Computed values

## Ruddlesden–Popper Cs₂SnI₄
r2SCAN+rVV10 results
atomic volume: 50.8 A^3/atom

## O1-nickel(IV) oxide, temperature: 300
Boltzmann equation in r2SCAN+U+rVV10 results
isotropic average of the lattice thermal conductivity tensor at room temperature (Boltzmann transport, r2SCAN meta-GGA): 278.57 W/(m K)

## Tl4V2O7 (P63mc)
r2SCAN+rVV10 results
E_form: -1.80 eV/atom

## LiBaCl₃ (Imma)
DFT-r2SCAN results
E_form: -2.56 eV/atom

## CoCuBe₂ (P4/mmm)
r2SCAN, from the Fermi surface results
average plasma frequency: 5.78 eV

## Cd₂ZnTeO₆ (R3)
DFT-r2SCAN results
E_form: -1.35 eV/atom

## Li2LuIr (F-43m)
DFT-r2SCAN results
computed energy gap: 0.00 eV

## Ir₂AlGe₂ (P3̄m1)
DFT-PBEsol results
magnetization M: 0.00 μ_B/atom

## Cs₂AuSn₂ (C2/c)
r2SCAN, for the best-conducting or the mean polarisation results
ħω_p of the lowest plasmon (most conductive polarisation or polarisation average): 7.77 eV

## Rh₂CuH₂ (I4/mmm)
DFT-r2SCAN results
atomic volume: 8.8 A^3/atom

## LiAlCl4 (I-4)
DFT (LDA) results
inverse absorption coefficient α⁻¹ at 30.4 nm from time-dependent density functional theory: 479.4 nm
inverse absorption coefficient α⁻¹ at 58.4 nm from time-dependent density functional theory: 13.6 nm
TDDFT reflectance at 30.4 nm: 0.24 %
TDDFT reflectance at 58.4 nm: 6.5 %
absorption length ratio L_abs(30.4 nm)/L_abs(58.4 nm): 35.2

## Bi₄O₇ (Pnma)
r2SCAN+rVV10 results
remark: without LO-TO splitting
highest Γ-point phonon frequency: 652 cm⁻¹

## GaGe₃Te (R3̄m)
DFT-HSE06 results
computed energy gap: 0.74 eV

## ordered BSe₀.₅S₀.₅ (P3m1)
DFT-r2SCAN results
electron band mass: 0.47 m₀

## Lu₂CI₂ (R3̄m)
DFT-HSE06 results
computed smallest direct gap: 1.76 eV

## NaMg₂Pd₂Pt (P4/mmm)
DFT-r2SCAN results
ρph(300 K) along the most conductive axis: 3.10 μΩ·cm
resistivity anisotropy ρ_max/ρ_min: 2.13
electrical resistivity due to phonon scattering at 77 K, calculated with Ziman's formula and the r2SCAN functional: 0.72 μΩ·cm
phonon-limited temperature coefficient of resistivity α (r2SCAN, 300 K): 0.354 % per K
r2SCAN Drude scattering time τ at room temperature: 34.9 fs
r2SCAN plasma frequency: 6.10 eV

## CsYHgSe3 (Cmcm)
r2SCAN+rVV10 results
remark: without LO-TO splitting
highest Γ-point phonon frequency: 207 cm⁻¹

## AgSn₆As₂P (R3̄m)
DFT-r2SCAN results
width of the photon-energy interval showing hyperbolic behaviour: 0.00 eV
C* value in CIELAB colour space: 1
lightness index L*: 91
a*: 0.00
color coordinate b*: 1
minimum plasma frequency over polarization directions: 5.94 eV

## Ba2BrCl3 (Pn-3m)
DFT-HSE06 results
computed energy gap: 6.50 eV

## Hg₃SiSe₂F₆ (P3̄m1)
DFT-HSE06 results
computed smallest direct gap: 4.33 eV

## Sm₃SbO₇ (Cmcm)
DFT-r2SCAN results
ρ_calc: 7.36 g/cm^3

## BaNi2P4 (I4/mmm)
DFT-r2SCAN results
magnetization M: 0.00 μ_B/atom

## KS₂Cl₇ (P1̄)
DFT-r2SCAN results
atomic volume: 28.3 A^3/atom

## Li₃TaS₄ (I4̄2m)
r2SCAN+rVV10 results
magnetization M: 0.00 μ_B/atom

## Co₂NiBeB₂ (Cmcm)
DFT-r2SCAN results
E_form: -0.18 eV/atom

## tetragonal double perovskite Sr₂GaSbO₆
DFT-HSE06 results
computed smallest direct gap: 3.24 eV

## LiMg₂Ga (I4/mmm)
DFT-r2SCAN results
E_form: -0.18 eV/atom

## RbMg2GaF6 (R3m)
DFT-r2SCAN results
remark: without LO-TO splitting
highest Γ-point phonon frequency: 476 cm⁻¹

## CaPdPb (P-62m)
DFT-r2SCAN results
ρ_calc: 8.39 g/cm^3
energy relative to the most stable decomposition products: 7 meV atom⁻¹
cohesive energy of the solid: 3.69 eV/atom
total DOS at the Fermi energy: 0.44 per eV per atom

## Lu₂IrPd (Fm3̄m), wavelength: 633, thickness: 10
DFT-PBEsol results
volume-normalized absorption cross-section of a small spherical particle in water, averaged over λ = 400–700 nm: 23.8 μm² per μm³
volume-normalized absorption cross-section of a small spherical particle in water, averaged over λ = 700–1350 nm: 5.9 μm² per μm³
avg. imaginary dielectric constant from band-to-band transitions (800–2500 nm): 25.6

## Li2MgSiS4 (I-4)
time-dependent r2SCAN results
main peak position of the TDDFT energy-loss function: 18.0 eV

## CsCuO (Cmcm)
r2SCAN+rVV10 results
magnetization M: 0.00 μ_B/atom